First-principles data

Compound  Space group  Theory  Result
La2Yb2Sb3  I-4  DFT-r2SCAN  energy relative to competing phases 19 meV atom⁻¹; electronic DOS g(E$_F$) 0.67 per eV per atom
tetragonal TiMoGe  P4/nmm, No. 129  DFT-r2SCAN  mass density 7.50 g cm⁻³; energy relative to competing phases 81 meV atom⁻¹; E$_{coh}$ 5.16 eV/atom; electronic DOS g(E$_F$) 0.69 per eV per atom
monoclinic NaMn$_2$O$_4$  P2/m, No. 10  r2SCAN+U  calculated bandgap energy 1.35 eV
trigonal YBeCl  P$\bar{3}$m1, No. 164  anisotropic Eliashberg theory in r2SCAN  anisotropic Eliashberg T$_c$ (r2SCAN) 2.4 K